At the DFT (r2SCAN) level, an In atom (bonded to 5 O; 3.02 Å from the defect) at an O vacancy holding one H (charge +1; as H on metal; the missing O was bonded to 1 In and 2 Ga; nearest metals Ga at 1.7 Å, Ga at 2.2 Å, In at 2.3 Å, In at 3.0 Å and Zn at 3.4 Å) in amorphous In-Ga-Zn-O (In:Ga:Zn = 2:1:1) (remark: not checked against measurements; a learned potential made the glass; without the cell's charged background, about 0.2 eV higher per unit of positive charge; with the core hole its sign may differ) shows an initial-state In 1s binding energy relative to the average for indium in the defect-free film of 0.34 eV and a change in the atom's initial-state In 1s binding energy on introducing the defect of -0.06 eV.

According to DD-PBE0, (2H)_O in low-density a-InGaZnO4 (density 4.75 g/cm³) (averaged over sites) (remark: a learned potential made the glass; not checked against measurements) has a vacancy-filling energy per H relative to H2 gas, with charge 0 empty and 0 filled and the Fermi energy at the conduction-band minimum (negative if favorable) of 0.05 eV.

At the HSE06 on r²SCAN geometries level, cleavage on the (111) plane of SrO (space group Fm-3m) (with a stepped cut in a cell of 7.30 × 7.30 Å at 60°) (remark: not checked against measurements; may depend on the slab's thickness; may be of another magnetic state) shows a relaxed W_sep (two-surface total, lowest-energy r2SCAN geometry found) of 2.62 J m-2.

According to PBEsol ΔSCF on r²SCAN+rVV10 geometries, an O atom (bonded to C and Hf, and to Hf of the surface; one of 2 alike) of intact adsorbed Hf(OiPr)4 on hydroxylated monoclinic HfO2(-111) surface (2.3 terminal OH/nm², 2.3 bridging OH/nm²) (surface concentration Γ = 0.57 nm⁻²) (remark: not checked against measurements) has a core-level O 1s binding-energy shift (relative to O bonded to C and Hf in gaseous Hf(OiPr)4) of -0.18 eV.

According to rev-vdW-DF2, the band of the umbrella of CH3 bonded to Ga and Mo (one mode per cell) at the reacting site after the step GaMe3 → GaMe2* + Me* on bare Mo(110) (1.1 nm² cell) (remark: not checked against measurements; the product may have lower forms) has an infrared intensity I_⊥ (per cell, field perpendicular to the surface plane) of 0.1 km/mol.

According to ωB97M-V/SMD//B3LYP-D4, the aqueous reaction of water with the SiGe model cluster SiH(GeH3)2-OH that breaks the Si–O bond (associative mechanism, in pure water, 3 extra water molecules treated explicitly) (remark: this method missed its lab check) has a free energy of activation ΔG_act (25 °C, max. rise from reactants or any prior minimum) of 90.1 kJ/mol and a log10 k (Eyring, per bond, k in s⁻¹, 25 °C, pure water) of -3.0.

According to r²SCAN+rVV10, hydroxylated α-Al2O3(1-102), with 4.1 terminal OH and 4.1 bridging OH per nm², after replacing 8.2 OH per nm² by Br (1.22 nm^2 surface supercell) (remark: a rebuilt layer, which a real surface needn't reach; from a provisional projection; the starting surface has a lower form) has an average ICOHP of the Br-Al bonds for added Br coordinated to 2 Al of -4.08 eV and an avg. Br-Al bond order from ICOBI, added Br on 2 Al of 0.52.

At the ωB97M-V//r²SCAN+rVV10 level, the reaction Zr* + 4 F* + 4 HCOOH(g) → Zr vacancy + Zr(HCOO)4(g) + 4 HF(g) at a top Zr atom (originally bonded to 6 F; already out on the surface, 6.4 Å from its lattice site) on fluorinated (-111)-oriented slab of monoclinic ZrO2 with 18.0 × 10¹⁴ fluorine atoms per cm² (1.33 nm² supercell with the surface rebuilt) (remark: r2SCAN+rVV10 missed its lab check on which materials etch; the last uptake includes an O atom's return to its site; the surface has many rebuilt forms, and lower ones may exist; the surface is metastable, as it has a lower form) shows an overall reaction energy per removed atom of 3.22 eV.

According to r²SCAN+rVV10 on r²SCAN geometries, (111) cleavage through a layer of substitutional Ag on Rh sites in Rh (space group Fm-3m) (silver sheet concentration 4.0/nm², equivalent to 1 in every 4 primitive planar cells, neutral supercell, split at an interlayer distance of 2.19 Å) (remark: the same calculation in r2SCAN missed its lab check; r2SCAN probably overstates the clean faces' magnetism) has a change in relaxed work of separation per Ag atom (bulk-to-surface segregation energy, negative if embrittling) of -1.03 eV and a relative change in relaxed W_sep vs. the pure crystal of -12.4 %.

At the DD-RSH-CAM level, P on S's site in Zn4SeS3 (space group P-43m) (an ordered alloy) (remark: this method missed its lab check on levels) shows a zero-phonon line for electron capture in charge state 0 of 2.52 eV, an E_rel (e⁻ capture at q = 0) of 0.53 eV, a mean phonon energy ħω for electron capture at q = 0 of 27 meV, a lower bound on the Huang–Rhys factor S for electron capture in charge state 0 of 19.5, a classical energy barrier to non-radiative electron capture by the defect in charge state 0 of 1.84 eV and a vertical emission energy for radiative electron capture by the 0 state of 1.98 eV.

At the DFT (r2SCAN) level, the (Al_Ti–H_i) defect complex in rutile TiO2 (space group P42/mnm) (charge 0, C1 symmetry, atom: the defect's H, with 1 O and 1 Ti as neighbours) (remark: the perfect host has unstable modes in r2SCAN) shows a single-atom spring constant k_max along the stiffest direction with all other atoms clamped of 44.1 eV/Å², an intermediate principal value of the onsite force-constant tensor Φ_ii (all other atoms clamped) of 4.03 eV/Å², a smallest eigenvalue of the on-site force-constant matrix with all other atoms held fixed of 2.09 eV/Å² and a harmonic zero-point energy difference (H minus D) of 93 meV.

At the ωB97M-V//r²SCAN+rVV10 level, the reaction O-Ni(EtCp)* + H2O → O-Ni(OH)* + EtCpH (co-reactant's ligand exchange; following O-H* + Ni(EtCp)2 → O-Ni(EtCp)* + EtCpH; the grafted Ni is bonded to one O and one OH of the surface) on hydroxylated (101) surface of α-cristobalite SiO2, 4.9 OH nm⁻², all single silanols (periodic surface cell, 1.63 nm²) (remark: not checked against measurements) shows an E_ads before reaction (negative = bound) of -0.77 eV, a ΔE_rxn from the separated reactants to the separated products of 0.86 eV, a reaction energy from separated reactants to adsorbed products, before desorption of 0.06 eV and an energy needed to release the adsorbed product into the gas phase of 0.80 eV.

At the PBE0-D3(BJ)/SMD//B3LYP-D4 level, the cleavage of the Si–O bond by aqueous F⁻ in the SiF3-OSi(OH)3 cluster model of SiO2 (+1 explicit H2O, [etchant] = 1 M, associative route) (remark: this method missed its lab check; the change with temperature is unreliable; with so few waters the barrier may be far off) shows a log10 k (Eyring, per bond, k in s⁻¹, 80 °C, 1 M etchant) of 2.0.

According to DFT (PBEsol), the band of the Si-N stretch of NH2 bonded to Si (one mode per cell) at the reacting site before the step N-MoCl4* + NH3 → N-MoCl3(NH2)* + HCl (earlier: MoCl5 binds at N-H and loses Cl as HCl; one surface proton had also moved) on β-Si3N4(0001) covered with NH2 (6.0 nm⁻²) and NH (6.0 nm⁻²) (supercell cross-section 1.5 nm²) (remark: not checked against measurements) has an infrared intensity I_⊥ (per cell, field perpendicular to the surface plane) of 9.8 km/mol.

According to DFT (r2SCAN), the (N_P–V_P) defect complex in zinc blende GaP (space group F-43m) (charge state -1) (remark: such values missed their lab check, which had only other elements; one k-point can split like atoms by about 0.3 eV) has a P 2p binding energy shift relative to defect-free bulk in the initial-state approximation (single atom 3.1 Å from the defect centre) of -0.20 eV, a mean initial-state P 2p binding energy shift of 2 atoms at 3.3 Å from the defect centre, relative to the pristine crystal of -0.41 eV, a Ga 2p binding energy shift relative to defect-free bulk in the initial-state approximation (single atom 3.8 Å from the defect centre) of 0.11 eV, a Ga 2p binding energy shift relative to defect-free bulk in the initial-state approximation (single atom 3.9 Å from the defect centre) of 0.03 eV, a Ga 2p binding energy shift relative to defect-free bulk in the initial-state approximation (single atom 4.1 Å from the defect centre) of -0.45 eV and a P 2p binding energy shift relative to defect-free bulk in the initial-state approximation (single atom 4.2 Å from the defect centre) of -0.25 eV.

At the DFT (r2SCAN) level, an O atom (bonded to 1 In and 2 Ga; 1.92 Å from the defect) at an O vacancy with one H 2.5 Å away (charge +1; as H on metal; the missing O was bonded to 3 Ga; the metals nearest to the vacant site are Ga at 1.8 Å, Ga at 2.2 Å, Ga at 2.3 Å, Zn at 2.8 Å and Ga at 3.1 Å) in amorphous In-Ga-Zn oxide (In:Ga:Zn = 1:4:1) (remark: not checked against measurements; a learned potential made the glass; without the cell's charged background, about 0.2 eV higher per unit of positive charge; with the core hole its sign may differ) shows an initial-state O 1s binding energy relative to the average for oxygen in the defect-free film of -0.04 eV and a change in the atom's initial-state O 1s binding energy on introducing the defect of 0.15 eV.